Simulation summary

r2SCAN meta-GGA predicts that a Ga atom (bonded to 4 O; 3.41 Å from the defect) at an O vacancy (charge +2; the missing O was bonded to 1 In, 1 Ga and 1 Zn; nearest metals Zn at 2.0 Å, Ga at 2.3 Å, In at 2.5 Å, Ga at 3.1 Å and Ga at 3.3 Å) in amorphous InGaZnO4 (remark: such values missed their lab check; a learned potential made the glass) has a quadrupole coupling C_Q of ⁷¹Ga of 17.6 MHz and a field-gradient asymmetry η of 0.42.